First-principles data

When the (01-1) face of C12H12F4O8Zn [P-1, No. 2] (a half-occupied layer of H termination above H) is calculated with r2SCAN+rVV10, the computed E_gap at the surface is 3.42 eV. We ran r2SCAN on the (010) surface of FeAsS [P21/c] (ending in AsS over Fe) and found that its computed E_gap at the surface is 0.31 eV. When the (11-20) face of CuGdO2 [R-3m, No. 166] (CuGdO2 termination above CuGdO2) is calculated with r2SCAN, the computed E_gap at the surface is 2.29 eV. We ran r2SCAN on the (101) face of Pb2K6O5 [P-1, No. 2] (KPbO termination above O) and found that its computed E_gap at the surface is 1.14 eV. When the (001) surface of Mg2Cd3TeS4 [I-4m2] (ending in half a plane of Te over Cd) is calculated with r2SCAN+rVV10, the computed E_gap at the surface is 0.85 eV. When the (100) face of bismuth metasilicate (Bi2SiO5) [Cmc21, No. 36] (a half-occupied layer of O termination above Bi) is calculated with r2SCAN, the computed E_gap at the surface is 2.24 eV. When the (103) face of alpha-zinc diphosphide (P termination above Zn) is calculated with r2SCAN, the computed E_gap at the surface is 0.00 eV. We ran r2SCAN+rVV10 on the (001) face of bismuth disulfide (BiS2) [C2/m, No. 12] (S termination above S and Bi) and found that its computed E_gap at the surface is 1.33 eV. When the (100) surface of Cu2Mn3O8 [C2/m] (ending in Cu over 2 O) is calculated with r2SCAN+U, the computed E_gap at the surface is 0.31 eV. When the (120) face of WGd2O6 [P212121, No. 19] (a half-occupied layer of O termination above a half-occupied layer of O and O) is calculated with r2SCAN, the computed E_gap at the surface is 3.07 eV. We ran r2SCAN on the (001) face of lanthanum(III) molybdate (La2Mo3O12) [P-421m, No. 113] (O termination above Mo) and found that its computed E_gap at the surface is 3.79 eV. We ran r2SCAN+rVV10 on the (100) surface of AgTa2F12 [P-1] (ending in F over 2 F) and found that its computed E_gap at the surface is 1.27 eV. We ran r2SCAN on the (110) face of alpha-strontium germanate (a half-occupied layer of SrO2 termination above O) and found that its computed E_gap at the surface is 3.32 eV. We ran r2SCAN on the (103) face of BiOSe [I4/mmm, No. 139] (OSe termination above 2 Bi) and found that its computed E_gap at the surface is 0.43 eV. We ran r2SCAN+rVV10 on the (001) face of ScSbS3 [P21/m, No. 11] (2 S termination above Sb) and found that its computed E_gap at the surface is 0.89 eV. When the (001) surface of BaMnP2O7 [P21/c] (ending in O over Ba) is calculated with r2SCAN+U, the computed E_gap at the surface is 4.20 eV. We ran r2SCAN on the (010) face of ZnMg3O4 [Cm, No. 8] (ZnMg3O4 termination above ZnMg3O4) and found that its computed E_gap at the surface is 3.09 eV. We ran r2SCAN+U on the (010) face of vanadium monoxide (VO) [Pmmn, No. 59] (VO termination above VO) and found that its computed E_gap at the surface is 0.80 eV. When the (010) face of VCa2N3 [C2/c, No. 15] (2 Ca termination above 2 N) is calculated with r2SCAN, the computed E_gap at the surface is 1.87 eV. We ran r2SCAN+rVV10 on the (100) face of MnBaSbF [P4/nmm, No. 129] (MnBaSbF termination above MnBaSbF) and found that its computed E_gap at the surface is 0.86 eV. When the (103) face of ULiN2 [I41/amd, No. 141] (Li termination above a half-occupied layer of N and N) is calculated with r2SCAN, the computed E_gap at the surface is 0.56 eV. When the (131) face of WYO4 [Cmmm, No. 65] (O termination above YWO2) is calculated with r2SCAN+U, the computed E_gap at the surface is 1.17 eV. We ran r2SCAN+rVV10 on the (130) face of hafnium triselenide (HfSe3) [Cmcm, No. 63] (Se termination above Se and HfSe) and found that its computed E_gap at the surface is 0.36 eV. We ran r2SCAN+U on the (01-15) face of CoBa2B6O12 [R-3, No. 148] (O termination above O and O) and found that its computed E_gap at the surface is 3.36 eV.